{"compound": "amorphous HfO2 on amorphous Al2O3", "system": "O atom (bonded to 1 H at 1.01 Å, 1 Al at 1.84 Å and 1 Hf at 2.09 Å; bonded to the added H; 0.4 Å into the amorphous HfO2 from the interface) at interstitial H (charge +1; 0.6 Å into the amorphous HfO2 from the interface) in a stack", "method": "DFT-HSE06", "remark": "one small model of the interface; includes a wider rearrangement of the stack", "intrinsic-atomic-orbital (IAO) charge of O (ground state) [e]": -0.78}
{"compound": "amorphous In-Ga-Zn oxide (In:Ga:Zn = 1:4:1)", "system": "O atom (neighbours Ga at 1.82 Å (which has 4 O), Ga at 1.85 Å (4 O), Zn at 2.22 Å (5 O)), defect-free, quenched sample 5", "method": "DFT-r2SCAN", "remark": "not checked against measurements; a learned potential made the glass", "initial-state O 1s binding-energy shift (relative to its element's mean in the defect-free film) [eV]": 0.25}